1. SnGeSb4Se8, atomically thin sheet: PBEsol unit-cell parameter a 3.991 Å, lattice constant b 6.923 Å, thickness between the outermost atoms 10.45 Å
2. Pb2SSe (space group R-3m), P substituting for S, under +1.5% of biaxial strain in the (0001) plane ({111} on the underlying cubic axes), 14.3% P: PBEsol unit-cell parameter a 4.308 Å, cell parameter along the c axis 20.42 Å, average distance from the dopant site to its 6 nearest neighbors 2.896 Å, change in average atomic volume -0.171 %
3. Ga4TeSe2S (space group P3m1, #156), P-on-S substitution (P_S), on 1 of 4 sublattice sites: PBE+D3(BJ) unit-cell parameter a 3.803 Å, cell parameter along the c axis 15.88 Å, average distance from the dopant site to its 3 nearest neighbors 2.357 Å, change in average atomic volume -1.200 %
4. InGaN2 (space group R3m, #160), Cd-on-In substitution (Cd_In), on 1 of 7 sublattice sites: r²SCAN unit-cell parameter a 3.348 Å, cell parameter along the c axis 16.72 Å, average distance from the dopant site to its 4 nearest neighbors 2.199 Å, change in average atomic volume 0.117 %